First-principles data

compound, case, theory, remark, result
gaseous TiH2F, name: fluorodihydridotitanium, binary-encounter-Bethe (BEB) theory on G0W0 levels//ωB97X-D3(BJ), not checked against measurements; an electronic state is unsure, total electron-impact ionization cross section at 10 eV 0.0287 Å²; total electron-impact ionization cross section at 12 eV 0.260 Å²; total electron-impact ionization cross section at 15 eV 0.993 Å²; total electron-impact ionization cross section at 20 eV 2.32 Å²; total electron-impact ionization cross section at 30 eV 4.03 Å²; total electron-impact ionization cross section at 50 eV 5.38 Å²
gaseous MoCl5, name: molybdenum pentachloride, binary-encounter-Bethe (BEB) theory on Hartree-Fock orbitals with an ωB97M-V threshold, not checked against measurements; its ionization threshold is unsure, total electron-impact ionization cross section at 10 eV 0.0306 Å²; total electron-impact ionization cross section at 12 eV 0.183 Å²
gaseous IrBr2, name: iridium dibromide, binary-encounter-Bethe (BEB) theory on G0W0 levels//ωB97X-D3(BJ), not checked against measurements, total electron-impact ionization cross section at 10 eV 0.0226 Å²; total electron-impact ionization cross section at 12 eV 0.754 Å²; total electron-impact ionization cross section at 15 eV 3.25 Å²; total electron-impact ionization cross section at 20 eV 6.95 Å²; total electron-impact ionization cross section at 30 eV 11.3 Å²; total electron-impact ionization cross section at 50 eV 14.2 Å²
gaseous ZnMe2, name: dimethylzinc, binary-encounter-Bethe (BEB) theory on G0W0 levels//ωB97X-D3(BJ), not checked against measurements, total electron-impact ionization cross section at 10 eV 0.0665 Å²; total electron-impact ionization cross section at 12 eV 0.419 Å²; total electron-impact ionization cross section at 15 eV 1.42 Å²; total electron-impact ionization cross section at 20 eV 3.55 Å²; total electron-impact ionization cross section at 30 eV 6.60 Å²; total electron-impact ionization cross section at 50 eV 9.09 Å²
gaseous SeH(SiMe3), name: hydrido(trimethylsilyl)selenium, binary-encounter-Bethe (BEB) theory on G0W0 levels//ωB97X-D3(BJ), not checked against measurements, total electron-impact ionization cross section at 10 eV 0.289 Å²; total electron-impact ionization cross section at 12 eV 1.18 Å²; total electron-impact ionization cross section at 15 eV 3.31 Å²; total electron-impact ionization cross section at 20 eV 7.81 Å²; total electron-impact ionization cross section at 30 eV 13.7 Å²; total electron-impact ionization cross section at 50 eV 17.7 Å²
gaseous CrS3, name: chromium trisulfide, binary-encounter-Bethe (BEB) theory on G0W0 levels//ωB97X-D3(BJ), not checked against measurements; spin-contaminated, total electron-impact ionization cross section at 10 eV 0.0462 Å²; total electron-impact ionization cross section at 12 eV 1.03 Å²; total electron-impact ionization cross section at 15 eV 3.62 Å²; total electron-impact ionization cross section at 20 eV 7.04 Å²; total electron-impact ionization cross section at 30 eV 11.4 Å²; total electron-impact ionization cross section at 50 eV 14.5 Å²
gaseous VO(OMe)2, name: dimethoxooxovanadium, binary-encounter-Bethe (BEB) theory on Hartree-Fock orbitals with an ωB97M-V threshold, not checked against measurements; its ionization threshold is unsure, total electron-impact ionization cross section at 10 eV 0.0781 Å²; total electron-impact ionization cross section at 12 eV 0.194 Å²; total electron-impact ionization cross section at 15 eV 0.991 Å²; total electron-impact ionization cross section at 20 eV 3.26 Å²
gaseous InMe3(CO), name: carbonyltrimethylindium, binary-encounter-Bethe (BEB) theory on G0W0 levels//ωB97X-D3(BJ), not checked against measurements, total electron-impact ionization cross section at 10 eV 0.309 Å²; total electron-impact ionization cross section at 12 eV 0.983 Å²; total electron-impact ionization cross section at 15 eV 2.75 Å²; total electron-impact ionization cross section at 20 eV 6.46 Å²; total electron-impact ionization cross section at 30 eV 12.0 Å²; total electron-impact ionization cross section at 50 eV 16.6 Å²